Simulation summary

Q: What does TASK give for substitutional Al on an Ga site with added F near the amorphous HfO2/amorphous InGaZnO4 interface (in the amorphous InGaZnO4, 2.9 Å away from interface 1) (remark: one site in one model; shallow levels aren't counted; its depth differs with its charge)?
A: The most stable defect charge state with the Fermi energy at the amorphous InGaZnO4 valence-band edge is 1 e and the stable charge q with the Fermi energy at the amorphous InGaZnO4 conduction-band edge is -1 e.